Calculated properties

| Formula | Space group | Case | Theory | Result |
|---|---|---|---|---|
| rhodium zinc antimonide Rh3Zn2Sb | #164 | - | DFT (PBEsol) | V/N 14 A^3/atom |
| HfZr2VN4 | P-6m2 | - | PET-MAD-S 1.6 (machine-learned potential) | bulk elastic modulus 245 GPa |
| yttrium hafnium zirconium nitride Y4HfZrN6 | #12 | biaxial ε∥ = -3.6%, (001) plane | DFT (LDA) | electronic density of states near the Fermi level (within about 0.4 eV) 0.188 states/eV per atom |
| Mn-Fe-Ni compound Mn2Fe2Ni | #107 | - | DFT (LDA) | net spin moment 2.6 Bohr magnetons per atom |